SiMe3(OMe) adsorbed on α-cristobalite SiO2(101) with 2.4 OSiMe3 and 2.4 OH per nm², coverage 0.61 per nm², intact / r²SCAN+rVV10 (remark: distant slab atoms move, so it may depend on the cell's size; one of several forms of this termination) / E_def,surf: 0.33 eV / ΔE_def of the adsorbate: 0.04 eV / interaction term of the adsorption energy, with adsorbate and surface in their deformed geometries: -0.98 eV / E_ads,nl (nonlocal dispersion part of the adsorption energy): -0.51 eV